Relaxed structures from a DFT study of the reaction SiHCl3* → SiHCl2* + Cl* on Si-terminated NbSi2(10-12) precovered with 11.7 F per nm²

They can include metastable forms and reference structures, such as a clean host or a free molecule. Learned potentials proposed many of the starting structures, and made any amorphous part.

A slab (F18Nb27Si60), relaxed in rev-vdW-DF2 with the first 45 atoms held:
105
Lattice="14.3393 0 0 -4.658 10.7008 0 0 0 27.5" pbc="T T F"
Si 10.837 1.617 6
Si 6.56 2.243 6.037
Si -0.275 5.184 6
Si 9.787 5.81 6.037
Si 2.952 8.751 6
Si -1.325 9.377 6.037
Si 13.782 0.504 6.487
Si 2.67 4.071 6.487
Si 5.897 7.638 6.487
Nb 8.364 0.541 6.881
Si 4.105 1.081 6.863
Nb 11.592 4.108 6.881
Si 7.332 4.648 6.863
Nb 0.479 7.674 6.881
Si 10.559 8.215 6.863
Nb 0.284 2.986 7.313
Nb 3.511 6.553 7.313
Nb 6.738 10.12 7.313
Nb 1.702 0.082 7.744
Nb 4.929 3.648 7.744
Nb 8.156 7.215 7.744
Si 9.119 3.031 7.763
Si -1.993 6.598 7.763
Si 1.234 10.165 7.763
Si 12.238 1.901 8.138
Si 1.126 5.468 8.138
Si 4.353 9.035 8.138
Si 6.803 2.023 8.588
Si 2.526 2.649 8.626
Si 10.03 5.59 8.588
Si 5.753 6.216 8.626
Si -1.082 9.157 8.588
Si 8.981 9.783 8.626
Si 9.748 0.911 9.076
Si -1.364 4.478 9.076
Si 1.863 8.045 9.076
Nb 4.331 0.947 9.47
Si 0.071 1.487 9.451
Nb 7.558 4.514 9.47
Si 3.298 5.054 9.451
Nb 10.785 8.081 9.47
Si 6.525 8.621 9.451
Nb 10.589 3.393 9.901
Nb -0.523 6.96 9.901
Nb 2.704 10.526 9.901
Nb 12.012 0.473 10.281
Nb 0.87 4.077 10.33
Nb 4.115 7.612 10.28
Si -2.775 10.564 10.347
Si 5.09 3.424 10.373
Si 8.311 6.987 10.393
Si 8.213 2.303 10.701
Si 11.439 5.882 10.711
Si 0.329 9.401 10.722
Si 2.775 2.396 11.182
Si 12.832 3.066 11.227
Si 5.983 6.002 11.234
Si 1.742 6.607 11.241
Si 9.209 9.526 11.22
Si 4.968 10.187 11.234
Si 5.769 1.338 11.629
Si 8.96 4.886 11.653
Si -2.212 8.471 11.766
Nb 0.29 1.357 12.002
Si 10.389 1.875 12.05
Si -0.756 5.441 11.989
Nb 3.505 4.86 12.064
Nb 6.737 8.484 12.086
Si 2.49 9.032 12.104
Nb 3.419 0.186 12.474
Nb 6.572 3.776 12.457
Nb 9.812 7.34 12.513
Si 12.204 0.524 12.846
Nb 8.011 0.825 12.827
Nb 11.216 4.424 12.829
Si 1.311 3.711 12.908
Si 4.37 7.666 12.859
Nb 0.085 7.904 12.872
Si -3.624 10 13.32
Si 8.885 3.152 13.453
Si -2.088 6.728 13.6
Si 1.008 10.298 13.638
F 3.565 1.725 14.096
Si -0.634 2.16 14.14
Si 3.991 3.386 14.097
F 6.706 5.321 14.125
Si 2.975 6.248 14.127
Si 7.176 6.954 14.108
Si 6.17 9.828 14.163
F 9.836 8.957 14.309
F 5.617 3.056 14.436
F 12.499 3.297 14.441
F 0.66 4.12 14.432
F 8.811 6.571 14.4
F 1.396 6.79 14.399
F -2.325 10.102 14.426
F 4.659 10.557 14.453
F 6.643 0.544 14.652
F 9.797 3.934 14.656
F 0.671 9.168 14.848
F -0.37 1.702 15.643
F 3.468 3.631 15.595
F 6.708 7.228 15.618
F 3.46 6.291 15.653
F 6.663 9.869 15.684
